Q: What does a symmetry test for piezoelectricity give for HoCuSnCl6 (space group No. 148)?
A: The maximum energy harvesting figure of merit e31,f²/ε is 0.0 GPa, the hydrostatic piezoelectric coefficient d_h is 0.0 pC/N, the largest shear component of the piezoelectric tensor d_ij is 0.0 pC/N and the highest piezoelectric coupling k² for thickness-shear vibration is 0.0 %.

Task: estimate the a symmetry test for piezoelectricity result for BiMg2VO6 (space group No. 63).
Answer: maximum energy harvesting figure of merit e31,f²/ε 0.0 GPa, hydrostatic piezoelectric coefficient d_h 0.0 pC/N, largest shear component of the piezoelectric tensor d_ij 0.0 pC/N and highest piezoelectric coupling k² for thickness-shear vibration 0.0 %

Task: estimate the a symmetry test for piezoelectricity result for BaMgH4 (space group No. 63).
Answer: maximum energy harvesting figure of merit e31,f²/ε 0.0 GPa, hydrostatic piezoelectric coefficient d_h 0.0 pC/N, largest shear component of the piezoelectric tensor d_ij 0.0 pC/N and highest piezoelectric coupling k² for thickness-shear vibration 0.0 %

Q: What does a symmetry test for piezoelectricity give for KI (space group No. 194)?
A: The maximum energy harvesting figure of merit e31,f²/ε is 0.0 GPa, the hydrostatic piezoelectric coefficient d_h is 0.0 pC/N, the largest shear component of the piezoelectric tensor d_ij is 0.0 pC/N and the highest piezoelectric coupling k² for thickness-shear vibration is 0.0 %.